{"compound": "F-43m AlSb(110) on Pna21 LiB3O5(100)", "method": "r2SCAN+rVV10 with HSE06 band edges", "valence-band offset (AlSb minus LiB₃O₅) [eV]": 5.25, "conduction-band offset (AlSb minus LiB₃O₅) [eV]": -1.61}
{"compound": "cubic CaS(100)/tetragonal Ca₂ZnN₂(001) interface", "method": "r2SCAN+rVV10 with HSE06 band edges", "valence-band offset (CaS minus Ca₂ZnN₂) [eV]": -2.29, "conduction-band offset (CaS minus Ca₂ZnN₂) [eV]": -0.494}
{"compound": "tetragonal HfO₂(001)/tetragonal AlInAs₂(100) [zincblende (110)] interface, coincidence cell 2", "method": "r2SCAN+rVV10 with HSE06 band edges", "valence-band offset (HfO₂ minus AlInAs₂) [eV]": -3.72, "conduction-band offset (HfO₂ minus AlInAs₂) [eV]": 1.19}
{"compound": "zinc-blende BeTe(110)/rhombohedral KNdS₂(0001), coincidence cell 2", "method": "r2SCAN+rVV10", "work per unit area to separate the interface into two free surfaces [J m⁻²]": 0.159, "shortest nearest-neighbor distance across the interface [Å]": 3.46, "interface dipole [eV]": 0.983}
{"compound": "Rb₂Np₃Te₆", "space_group": "C2/m", "method": "r2SCAN meta-GGA", "average volume per atom [A^3/atom]": 42.2}
{"compound": "Ge₀.₉₆₈₇₅Si₀.₀₃₁₂₅/Ge heterojunction, strained to Si (110)", "method": "HSE06 + spin-orbit coupling", "conduction-band offset (Ge minus Ge0.96875Si0.03125) [eV]": 0.00189, "calculated energy gap of Ge [eV]": 0.173}
{"compound": "PbFCl-type LaSF(001)/tetragonal CdGeAs₂(100)", "method": "r2SCAN+rVV10", "work per unit area to separate the interface into two free surfaces [J m⁻²]": 0.864, "shortest nearest-neighbor distance across the interface [Å]": 2.42, "interface dipole [eV]": -0.269}
{"compound": "orthorhombic AlGaN₂(100) [wurtzite (11-20)]/β-K₂SO₄(100) interface", "method": "r2SCAN+rVV10 with HSE06 band edges", "valence-band offset (AlGaN₂ minus K₂SO₄) [eV]": 2.42, "conduction-band offset (AlGaN₂ minus K₂SO₄) [eV]": -0.773}
{"compound": "F-43m Li2AgSb(110) on Fd-3m Si(110), fit 3", "method": "r2SCAN+rVV10", "work per unit area to separate the interface into two free surfaces [J m⁻²]": 1.66, "shortest nearest-neighbor distance across the interface [Å]": 2.55, "interface dipole [eV]": -0.663}
{"compound": "tetragonal WSi₂(001)/hexagonal BaNiO₃(11-20)", "method": "r2SCAN+rVV10", "shortest nearest-neighbor distance across the interface [Å]": 1.60, "interface dipole [eV]": 0.286}
{"compound": "2D heterostructure WSeS/WS₂", "method": "r2SCAN+rVV10 with HSE06 band edges", "remark": "this method failed a lab check: barrier for holes", "valence-band offset (WS₂ minus WSeS) [eV]": 0.0522}
{"compound": "P-4m2 InGaP2(112) [zincblende (110)] on R3m MoS2(0001)", "method": "r2SCAN+rVV10 with HSE06 band edges", "valence-band offset (InGaP₂ minus MoS₂) [eV]": 0.166, "conduction-band offset (InGaP₂ minus MoS₂) [eV]": 0.536}
{"compound": "Fm-3m Ag(100) on Fm-3m ZrC(100)", "method": "r2SCAN+rVV10", "work per unit area to separate the interface into two free surfaces [J m⁻²]": 1.77, "shortest nearest-neighbor distance across the interface [Å]": 2.28, "contact potential difference Φ(Ag) − Φ(ZrC) [eV]": 0.0923}
{"compound": "GaAs/In₀.₆₈₇₅Ga₀.₃₁₂₅As₀.₀₆₂₅P₀.₉₃₇₅ heterojunction, strained to GaAs (001)", "method": "HSE06 + spin-orbit coupling", "conduction-band offset (In₀.₆₈₇₅Ga₀.₃₁₂₅As₀.₀₆₂₅P₀.₉₃₇₅ minus GaAs) [eV]": -0.0415, "valence-band offset (GaAs minus In₀.₆₈₇₅Ga₀.₃₁₂₅As₀.₀₆₂₅P₀.₉₃₇₅) [eV]": 0.323, "calculated energy gap of GaAs [eV]": 1.30, "calculated energy gap of In₀.₆₈₇₅Ga₀.₃₁₂₅As₀.₀₆₂₅P₀.₉₃₇₅ [eV]": 1.59}
{"compound": "Cmcm LaRh(010) on Fm-3m Cu(100)", "method": "r2SCAN+rVV10", "work per unit area to separate the interface into two free surfaces [J m⁻²]": 2.15, "shortest nearest-neighbor distance across the interface [Å]": 2.72, "contact potential difference Φ(LaRh) − Φ(Cu) [eV]": -1.82}
{"compound": "fluorite-type NiSi₂(111)/hexagonal Nd(0001)", "method": "r2SCAN+rVV10", "work per unit area to separate the interface into two free surfaces [J m⁻²]": 3.60, "shortest nearest-neighbor distance across the interface [Å]": 2.93, "contact potential difference Φ(NiSi₂) − Φ(Nd) [eV]": 1.12}
{"compound": "trigonal Hf₂N₂S(0001)/hexagonal InN(0001)B interface, coincidence cell 2", "method": "r2SCAN+rVV10 with HSE06 band edges", "valence-band offset (Hf₂N₂S minus InN) [eV]": 0.719, "conduction-band offset (Hf₂N₂S minus InN) [eV]": 1.78}
{"compound": "Be₂Ge₂AsP₃", "space_group": "C2", "method": "r2SCAN meta-GGA", "average volume per atom [A^3/atom]": 18.1}
{"compound": "body-centered tetragonal In(001)/C15 LuIr₂(100)", "method": "r2SCAN+rVV10", "work per unit area to separate the interface into two free surfaces [J m⁻²]": 2.75, "shortest nearest-neighbor distance across the interface [Å]": 2.66, "contact potential difference Φ(In) − Φ(LuIr₂) [eV]": -0.813}
{"compound": "orthorhombic BaSiO₃(001)/cubic GaP(100) interface", "method": "r2SCAN+rVV10 with HSE06 band edges", "valence-band offset (BaSiO₃ minus GaP) [eV]": -3.22, "conduction-band offset (BaSiO₃ minus GaP) [eV]": 1.03}
{"compound": "Mg₃TeO₆ (magnesium orthotellurate)", "space_group": "R-3", "method": "r2SCAN meta-GGA", "shear modulus μ [GPa]": 77, "elastic modulus (E) [GPa]": 194}
{"compound": "hexagonal WS₂(0001)/tetragonal SmSF(001)", "method": "r2SCAN+rVV10", "work per unit area to separate the interface into two free surfaces [J m⁻²]": 0.289, "shortest nearest-neighbor distance across the interface [Å]": 3.44, "interface dipole [eV]": -0.121}
{"compound": "cubic Rb₂Se(111)/rock-salt LiF(100)", "method": "r2SCAN+rVV10", "work per unit area to separate the interface into two free surfaces [J m⁻²]": 0.191, "shortest nearest-neighbor distance across the interface [Å]": 2.90, "interface dipole [eV]": -0.450}
{"compound": "monoclinic TaON(100)/pyrochlore Gd₂Ti₂O₇(100) interface", "method": "r2SCAN+rVV10 with HSE06 band edges", "remark": "4f levels left out", "valence-band offset (TaON minus Gd₂Ti₂O₇) [eV]": 2.51, "conduction-band offset (TaON minus Gd₂Ti₂O₇) [eV]": 1.09}